DFT results

| Formula | Space group | Case | Theory | Remark | Result |
|---|---|---|---|---|---|
| porous organosilicate glass (SiCOH) with two methyl groups to three Si (modelled as Si27C18O45H54) | - | one Ne atom, at one cell's bottleneck, centred 2.89 Å from the nearest atom of the undisturbed glass, closest contact Ne to H 2.91 Å | rev-vdW-DF2 on r²SCAN+rVV10 geometries | not checked against measurements; the glass is a bond-switching model; a lower path may be missing; the top is approximate, as no saddle converged | barrier to permeation (highest point of the easiest path through the glass, relative to the free gas) -0.05 eV; barrier to diffusion (highest point of the easiest path through the glass, relative to the lowest site) 0.03 eV |
| gas-phase dissociation SiH3(vinyl)⁺ → SiH2(vinyl) + H⁺ | - | - | ωB97M-V//ωB97X-D3(BJ) | not checked against measurements | dissociation energy at 0 K 7.60 eV |
| the reaction CH3O* → CH3* + O* on Al-terminated γ-TiAl(110) | - | - | RPBE//rev-vdW-DF2 | may include the slab's own magnetism; the program warned about an electronic state | activation barrier from the adsorbed reactant 1.28 eV |
| PtHg2 | P4/mmm, #123 | r2SCAN-optimized geometry | r²SCAN + Boltzmann transport with a constant mean free path | not checked against measurements; the lattice has imaginary phonons at 295 K in one or more functionals | transverse orbital magnetoresistance Δρ/ρ (averaged over three axes, with field times mean free path at 100 T nm) 0.43 %; transverse orbital magnetoresistance Δρ/ρ (averaged over three axes, with field times mean free path at 1000 T nm) 16 %; longitudinal orbital magnetoresistance Δρ/ρ (averaged over three axes, with field times mean free path at 100 T nm) 0.22 %; longitudinal orbital magnetoresistance Δρ/ρ (averaged over three axes, with field times mean free path at 1000 T nm) 8.2 % |
| the reaction Mo(CH2CHCH2)(CO)* → Mo(CO)* + CH2CHCH2* on Mo(111) | - | - | RPBE//rev-vdW-DF2 | this method puts whole depositions too far uphill | reaction energy (each species adsorbed separately) 0.41 eV |
| gaseous Co(MeCp)2 | - | - | ωB97M(2)//PBE0-D3(BJ) | a ground state's spin is unsure | energy of the quartet relative to the doublet 146.2 kJ/mol |
| oxygen vacancy near the interface of nitridation-treated SiO2 on the polar surfaces of 4H-SiC | - | 0.4 Å into the amorphous SiO2 from interface 1, the Si face, (0001), of 4H-SiC against nitrided SiO2, total charge 0, reaction: Si-Si + H2 → Si-H + H-Si | HISS | one path at one site in one model; may include a change elsewhere in the stack; not checked against measurements | forward barrier 1.98 eV; reverse barrier 2.45 eV; reaction energy (final less initial state) -0.47 eV |
| (-111) twin grain boundary of β-Ga2O3 | - | - | PBEsol | from thin grains and few k-points, so it can be tenths of an eV off | calculated band gap 1.91 eV |
| SiF4 on amorphous Al2O3 with fluorine at 7.2 per nm² | - | non-dissociative adsorption, θ = 0.90 nm⁻² | rev-vdW-DF2//r²SCAN+rVV10 | not checked against measurements; one small patch, and a learned potential made the glass; the surface is metastable, as it has a lower form; at best metastable, as a reacted form is lower in r2SCAN+rVV10; a bond of the surface opens | adsorption energy (negative if bound) -0.85 eV |
| aqueous cleavage of the Si-N bond of Si(NH2)3-NH2 (a cluster model of silicon nitride) by HO2⁻ (keeping its O-O bond) | - | associative pathway, 3 additional explicit waters, etchant concentration 1 mol/L | LC-ωPBE-D3(BJ)/SMD//B3LYP-D4 | this method missed its lab check; the change with temperature is unreliable; ωB97M-V's Si-N barriers are far below those from measured etch rates | log10 of the Eyring rate per bond in s⁻¹ (80 °C, 1 mol/L of etchant) 3.8 |
| amorphous mixed oxide of indium, gallium and zinc in the atomic proportions 3:1:1 | - | O atom (bonded to 2 In and 1 Ga; 3.27 Å from the defect) at an O vacancy (charge 0; the missing O was bonded to 3 In and 1 Ga; nearest metals In at 1.7 Å, Ga at 1.7 Å, In at 2.6 Å, In at 2.8 Å and In at 3.5 Å) | LAK on r²SCAN geometries | such values missed their lab check; a learned potential made the glass | quadrupole coupling C_Q of ¹⁷O 5.30 MHz |
| the gas-phase reaction TeH(iBu) → TeH2 + Me2C=CH2 | - | - | PBE0-D3(BJ) | not checked against measurements | activation enthalpy at 298 K (one step) 205.5 kJ/mol; activation entropy at 298 K and 1 bar (one step) 39 J/(mol K) |
| joint attack of HF and H3O⁺ on Si(OH)3-OZr(OH)3 (a cluster representing zirconium silicate) that breaks the Si–O bond in water | - | associative route in 1 M pre-associated etchant with 3 extra explicit solvent waters | ωB97M-V/C-PCM//B3LYP-D4 | this method missed its lab check; the change with temperature is unreliable; the metal has fewer neighbors than in many solids, so may react far more easily than its film; the metal may hold too few waters; forms with a further bridge, which can be much lower, were left out | log10 of the Eyring rate per bond in s⁻¹ (80 °C, 1 mol/L of preassociated etchant) 6.4 |
| amorphous In-Ga-Zn oxide (In:Ga:Zn = 2:1:2) | - | O atom (bonded to 2 In, 1 Ga and 1 Zn; 3.85 Å from the defect) at an O vacancy (charge +2; the missing O was bonded to 2 In, 1 Ga and 1 Zn; nearest metals Ga at 2.1 Å, Zn at 2.4 Å, In at 2.4 Å, In at 2.6 Å and Ga at 3.2 Å) | HSE06 on r²SCAN geometries | such values missed their lab check; a learned potential made the glass | quadrupole coupling C_Q of ¹⁷O -1.87 MHz |
| β-silicon nitride | - | magnesium substitutional on silicon (MgSi), charge 0, spin 1, about Cs symmetry, nucleus: Si with 4 N at 1.72 to 1.73 Å, 4.12 Å from the atom with the most spin, mean of 3 alike | HSE06 | the isotropic part lacks core polarization | isotropic ²⁹Si hyperfine coupling a 13.7 MHz; axial ²⁹Si hyperfine coupling b (A∥ = a + 2b) 0.15 MHz |
| lone vanadium atom on a free-standing one-layer 1H-WSe2 membrane with one missing Se atom in the top face | - | - | r²SCAN+rVV10 | this method missed its lab check | binding energy (at its deepest site, against the free atom, positive if bound) 3.91 eV; energy relative to the free atom (at the transition state for passing through) -0.94 eV; energy relative to bulk V (at its deepest site) 1.00 eV; energy relative to bulk V (at the transition state for passing through) 3.97 eV; energy relative to an adatom on the pristine sheet (at its deepest site) -2.36 eV; energy relative to an adatom on the pristine sheet (at the transition state for passing through) 0.61 eV |
| isolated N2 molecule on unsupported graphene with a V_6 pore (one hexagon removed) terminated by 6 H atoms, one per edge atom | - | - | rev-vdW-DF2 on r²SCAN+rVV10 geometries | r2SCAN+rVV10 missed its lab check on the few such cases measured; partly strain, at r2SCAN+rVV10's lattice constant | energy relative to the free gas (at the transition state for passing through) 1.80 eV; barrier to pass through the sheet from its physisorption well 1.94 eV |
| CH3CCH_ad → CH2CCH_ad + H_ad on PtSi (011) (Si-terminated, axes b < a < c) | - | - | r²SCAN+rVV10//rev-vdW-DF2 | not checked against measurements | reaction energy (each species adsorbed separately) 0.28 eV |
| lone Au adatom on a suspended 1T-PtSe2 sheet, one layer thick, with a single Pt vacancy | - | - | rev-vdW-DF2 on r²SCAN+rVV10 geometries | not checked against measurements; a trap on the path costs more to leave; leaving the opening costs more | barrier to pass through the sheet from where it lands (from below) 1.36 eV |
| anatase TiO2 co-doped with 1 Mg and 1 W on Ti sites per 8 formula units | - | space group P-42m, lowest-energy configuration sampled, fully relaxed at zero pressure, a ≤ b in the parent anatase frame | PBEsol on r²SCAN+rVV10 geometries | this method missed its lab check | optical permittivity along a 6.22; optical permittivity along b 6.22; optical permittivity along c 5.77 |
| Os2Al3 | I4/mmm | stoichiometric crystal | PBEsol + transition-state theory with r²SCAN vibrations | the same calculation in r2SCAN missed its lab check on diffusion in compounds; a lower path may exist; uses lower magnetic states in which it wasn't relaxed | Arrhenius activation energy at 300 °C of the net-transport (not tracer) diffusivity of Os (along c) 5.82 eV; log10 of the net-transport (not tracer) diffusivity of Os in cm²/s at 100 °C (along c) -78.9; log10 of the net-transport (not tracer) diffusivity of Os in cm²/s at 300 °C (along c) -51.7; log10 of the net-transport (not tracer) diffusivity of Os in cm²/s at 400 °C (along c) -44.1 |
| an extra Mg atom in amorphous Al2O3 | - | charge 0, mean over cells' lowest sites | PBEsol on r²SCAN geometries | not checked against measurements; a learned potential made the glass; charge or spin leaves the guest in some cells | solution energy (against bulk Mg) 0.35 eV; solution energy (against a free Mg atom) -1.36 eV |
| GaAs (gallium arsenide) | - | silicon–hydrogen defect pair (Si_Ga–H_i), defect charge of 0 | r²SCAN | such values missed their lab check; one k-point can split like atoms by about 0.3 eV | initial-state As 3d binding-energy shift from the perfect crystal (mean over 3 atoms 2.5 Å from the defect's centre) 0.15 eV; initial-state As 3d binding-energy shift from the perfect crystal (one atom 3.6 Å from the defect's centre, the lower in value of 2 sorts there) -0.19 eV; initial-state As 3d binding-energy shift from the perfect crystal (mean over 3 atoms 3.6 Å from the defect's centre, the higher in value of 2 sorts there) 0.00 eV |
| Pt migration along the Σ9 (221)[1-10] symmetrical tilt grain boundary in fcc Cu | - | - | r²SCAN | this method missed its lab check | segregation energy from its most stable site in bulk Cu (negative if bound) -0.12 eV |